Within PBEsol, the (11-20) face of ordered CdS0.8Se0.2 (space group R3m, No. 160) (t_film = 6.2 Å) is found to have a surface energy σ of 0.43 J/m².
The (010) face of CoFe3 (space group Cmmm, No. 65) (t_film = 5.9 Å) was studied in PBEsol (remark: doubtful), where its electronic density of states near the Fermi level (within about 0.2 eV) equals 0.888 states/eV per atom.
Within PBEsol, the (001) face of calcium diiodide (space group Pnnm, No. 58) (t_film = 6.8 Å) is found to have a surface energy σ of 0.31 J/m².
Within rVV10, a freestanding sheet of InSbSe3 (space group R3m, No. 160) (1 ML) (remark: doubtful) is found to have an electron affinity of 5.32 eV.
The neutral point defect V_N in Al2NP (space group R3m, No. 160) (pure-element reservoirs, 28-atom supercell) was studied in SevenNet-l3i5 (machine-learned potential), where its energy of formation equals 3.13 eV.
Within PBEsol, the neutral point defect V_P in wurtzite indium monophosphide (space group P63mc, No. 186) (calculated in a cell of 36 atoms) is found to have an average nearest-neighbor outward relaxation at the defect site of -0.254 Å and a largest displacement magnitude among host-lattice atoms of 0.322 Å.
The neutral point defect Li_i in hercynite (ferrous aluminate) (calculated in a cell of 28 atoms) was studied in PBE, where its net spin magnetisation per cell equals 0.033 Bohr magnetons and its largest local magnetic moment (spin contribution) equals 3.391 Bohr magnetons.
Within PBEsol, the (010) face of Ti2CN (space group C2/m, No. 12) (t_film = 4.5 Å) is found to have an electron work function of 3.80 eV.
The (11-20) face of wurtzite gallium monoarsenide (space group P63mc, No. 186) (t_film = 10.0 Å) was studied in PBEsol, where its surface energy σ equals 0.60 J/m². Measurements on GaAs (F-43m) find a surface energy of 0.73 J/m² (single crystal, (110) face, indentation bend fracture).
ordered Na2Se0.5S0.5 (space group P4/mmm, No. 123) was studied in PBEsol, where its ρ equals 2.317 g/cm³, its mean NN distance equals 2.851 Å, its S–neighbour distance averaged over the 8 closest atoms equals 2.842 Å and its Se–neighbour distance averaged over the 8 closest atoms equals 2.897 Å.
A film, in (100) orientation, of sodium iron arsenide (~8 Å thick, indexed on the ordered crystal's axes, outermost As replaced by Sn) was studied in r²SCAN, where its electronic density of states near the Fermi level (within about 0.2 eV) equals 0.502 states/eV per atom, its near-E_F spin polarization equals -8.84 % and its largest local magnetic moment (spin contribution) equals 2.752 Bohr magnetons.
The point defect Sn_As (3-fold site) in arsenious sulfide (space group C2/m, No. 12) (25% Sn-doped) was studied in rVV10, where its calculated maximum bandgap in the neighbourhood of the Fermi energy equals 0.358 eV and its calculated energy separation between the highest filled and lowest empty states equals 0.000 eV. When undoped As2S3 (amorphous) is measured, the optical gap is 2.32 eV (Tauc plot).
Mo6W (space group C2/m, No. 12) was studied in PBEsol, where its cell volume per atom equals 15.4 Å3/atom.
Within PET-OMat-S (machine-learned potential), a neutral C vacancy (next to 4 Hf and 2 Zr) in HfZrC2 (space group P4/mmm) (32-atom cell, from the pure elements) is found to have an energy of formation of 1.23 eV.
A neutral Ti vacancy in Zr3TiN4 (space group Pm-3m) (32-atom cell, from the pure elements) was studied in r²SCAN, where its energy of formation equals 1.88 eV.
The (001) face of alpha-elemental iron (t_film = 7.1 Å) was studied in PBEsol, where its electron work function equals 3.94 eV. Experimentally, the (001) surface of Fe (Im-3m) has a work function of 4.68 eV (bcc, single crystal, (001) face).